With r²SCAN, we obtain for AgZn2GaSe4 (space group Pm) a mean on site force constant (Ag) of 65 N/m, a mean on site force constant (Zn) of 92 N/m, a mean on site force constant (Ga) of 137 N/m and a mean on site force constant (Se) of 130 N/m.

With r²SCAN+U, we obtain for Bi2FeSnO6 (space group P21/c) a mean on site force constant (Bi) of 179 N/m, a mean on site force constant (Fe) of 129 N/m, a mean on site force constant (Sn) of 390 N/m and a mean on site force constant (O) of 146 N/m.

With r²SCAN, we obtain for AgAuIn2O4 (space group P-6m2) a mean on site force constant (Ag) of 126 N/m, a mean on site force constant (Au) of 170 N/m, a mean on site force constant (In) of 260 N/m and a mean on site force constant (O) of 195 N/m.

Calculations on Ba2GeP2 (space group P21/c) with r²SCAN+rVV10 yield a mean on site force constant (Ba) of 68 N/m, a mean on site force constant (Ge) of 166 N/m and a mean on site force constant (P) of 99 N/m.